Calculated properties

Compound & Symmetry & Theory & Result \\
\hline
RhSbO$_{4}$ & No. 14 & DFT-r2SCAN & average Bader charge of Rh 1.49 e; average Bader charge of Sb 3.07 e; average Bader charge of O -1.14 e \\
AgI2Br4 & P1 & r2SCAN+rVV10 & average Bader charge of Ag 0.56 e; average Bader charge of I 0.26 e; average Bader charge of Br -0.27 e \\
Ti$_{4}$VMn$_{5}$ & No. 123 & DFT-r2SCAN & average Bader charge of Ti 1.10 e; average Bader charge of V 0.58 e; average Bader charge of Mn -1.00 e \\
CsTl$_{2}$Zn$_{2}$Cl$_{7}$ & No. 155 & r2SCAN+rVV10 & average Bader charge of Cs 0.89 e; average Bader charge of Tl 0.73 e; average Bader charge of Zn 1.17 e; average Bader charge of Cl -0.67 e \\
C14H7N4O12Rb & P-1 & r2SCAN+rVV10 & average Bader charge of Rb 0.91 e; average Bader charge of C 0.35 e; average Bader charge of O -0.74 e; average Bader charge of N 0.38 e; average Bader charge of H 0.23 e \\
Mg$_{14}$HfCu & No. 38 & DFT-r2SCAN & average Bader charge of Mg 0.65 e; average Bader charge of Hf -4.80 e; average Bader charge of Cu -2.97 e \\
YScCo2Al & Imm2 & DFT-r2SCAN & average Bader charge of Y 1.49 e; average Bader charge of Sc 1.47 e; average Bader charge of Co -1.71 e; average Bader charge of Al 0.47 e \\
Zr$_{4}$Mn$_{3}$Ir & No. 10 & DFT-r2SCAN & average Bader charge of Zr 1.07 e; average Bader charge of Mn -0.73 e; average Bader charge of Ir -2.09 e \\
MgHgZnF$_{6}$ & No. 163 & DFT-r2SCAN & average Bader charge of Mg 1.79 e; average Bader charge of Hg 1.40 e; average Bader charge of Zn 1.52 e; average Bader charge of F -0.78 e \\
Y$_{2}$Cu$_{12}$Al$_{5}$ & No. 166 & DFT-r2SCAN & average Bader charge of Y 1.75 e; average Bader charge of Cu -0.71 e; average Bader charge of Al 1.08 e \\
Pr8B7Cl7 & P-1 & DFT-r2SCAN & average Bader charge of Pr 1.52 e; average Bader charge of B -0.90 e; average Bader charge of Cl -0.84 e \\
Li4CeCu3F12 & Im-3 & r2SCAN+U & average Bader charge of Li 0.91 e; average Bader charge of Ce 2.36 e; average Bader charge of Cu 1.21 e; average Bader charge of F -0.80 e \\
Ca$_{2}$MgRh$_{2}$In$_{3}$ & No. 8 & DFT-r2SCAN & average Bader charge of Ca 1.36 e; average Bader charge of Mg 1.37 e; average Bader charge of Rh -1.66 e; average Bader charge of In -0.26 e \\
Sc4CoPd2Ag & R-3m & DFT-r2SCAN & average Bader charge of Sc 1.54 e; average Bader charge of Co -1.35 e; average Bader charge of Pd -1.81 e; average Bader charge of Ag -1.22 e \\
strontium aluminum fluoride & No. 19 & DFT-r2SCAN & average Bader charge of Sr 1.76 e; average Bader charge of Al 2.64 e; average Bader charge of F -0.88 e \\
Ti$_{6}$Pt$_{7}$Ga$_{16}$ & No. 225 & DFT-r2SCAN & average Bader charge of Ti 1.19 e; average Bader charge of Pt -1.57 e; average Bader charge of Ga 0.24 e \\